First-principles data

1. monoclinic zirconium(IV) oxide [P2_1/c, No. 14], Nb–H defect pair (Nb_Zr–H_i), charge +1, spin 1/2, about C1 symmetry, nucleus: Nb with 7 O at 2.05 to 2.21 Å and 1 H at 2.34 Å, part of the defect and with the most spin: DD-PBE0 on HSE06 geometries (remark: transition-metal guests' couplings missed their lab check; the orbital term is left out, and may be large) axial ⁹³Nb hyperfine coupling b (A∥ = a + 2b) -101 MHz
2. monoclinic hafnium(IV) oxide, Nb–O defect pair (Nb_Hf–O_i), charge -2, spin 1/2, about C1 symmetry, nucleus: Nb with 8 O at 2.03 to 2.37 Å, part of the defect and with the most spin: r2SCAN on HSE06 geometries (remark: transition-metal guests' couplings missed their lab check; the orbital term is left out, and may be large; in a test radical the isotropic part was over 25% off the all-electron value) axial ⁹³Nb hyperfine coupling b (A∥ = a + 2b) 90.0 MHz